Simulation summary

When RbCuMg3Te4 [Pm] is calculated with HSEsol, of the electrons alone, at long wavelengths, the refractive index anisotropy (Δn) is 0.304 and the refraction index is 2.107.
When a (013)-oriented surface of GdFeCoNi3 [#38] is calculated with r²SCAN, the specific surface energy is 2.0 J/m^2.